When the reaction cyclo[CH(O)CH2CH2CHCHCH2CH2CH]* → cod* + O* on Ir(211) (cod: 1,5-cyclooctadiene) is calculated with RPBE//rev-vdW-DF2 (remark: not checked against measurements), the ΔE of reaction with adsorbates at infinite separation is -1.04 eV.
When the reaction cyclo[CH(CH3)CH2CH2CH2CH2]* → cyclo[C(CH3)CH2CH2CH2CH2]* + H* on Ru(0001) is calculated with r2SCAN+rVV10//rev-vdW-DF2 (remark: not checked against measurements), the ΔE of reaction with adsorbates at infinite separation is -0.14 eV.
When the reaction O-H* + HfCl4 → O-HfCl3* + HCl at a full inhibitor layer of trimethoxy(propyl)silane (bound by Si(nPr)(OMe)3 + H* → SiC5H13O2* + CH4O; 2.8 per nm²), less one molecule per cell, on a-SiO₂ with a surface OH coverage of 4.1 per nm² (surface cell area 1.45 nm²) is calculated with r2SCAN+rVV10 (remark: not checked against measurements; one patch of a glass that a learned potential made; the slab has a lower form), the reaction energy from the separated reactants to the adsorbed products is -1.12 eV.
When the reaction [C8H17S]* + MoO2Cl2 → Cl* + [C8H17S]MoO2Cl at a full inhibitor layer of 1-octanethiol (bound by OctSH + OH* → C8H17S* + H2O; 4.5 per nm²), less one molecule per cell, on amorphous Al2O3 with 7.2 OH per nm² (1.11 nm² cell) is calculated with HSE06-D3(BJ)//r2SCAN+rVV10 (remark: not checked against measurements; one patch of a glass that a learned potential made; the slab has a lower form), the reaction energy from the separated reactants to the adsorbed products is -1.05 eV and the reaction energy between isolated reactants and isolated products is 0.39 eV.
When the reaction SiMe3(NHSiMe3) → SiMe3* + NHSiMe3* (SiMe3(NHSiMe3) = hexamethyldisilazane) on bare Mo(110) (1.12 nm² cell) is calculated with optB88-vdW//r2SCAN+rVV10 (remark: not checked against measurements), the reaction energy from the separated reactants to the adsorbed products is -2.11 eV.
When the reaction SiIOH* → OH* + SiI* on Si-terminated hexagonal MoSi2(10-11) is calculated with optB88-vdW//rev-vdW-DF2 (remark: not checked against measurements), the ΔE of reaction with adsorbates at infinite separation is -0.30 eV.
We ran RPBE//rev-vdW-DF2 on TiHNF* → TiHN* + F* on N/Ti-terminated TiN(100) (remark: this method puts whole depositions too far uphill) and found that its ΔE of reaction with adsorbates at infinite separation is 1.08 eV.
When the reaction CH3NC(CH3)NC* + O* → CH2NC(CH3)NC* + OH* on Rh(111) is calculated with r2SCAN+rVV10//rev-vdW-DF2 (remark: not checked against measurements; the slab's lower magnetic state isn't used), the ΔE of reaction with adsorbates at infinite separation is 0.00 eV.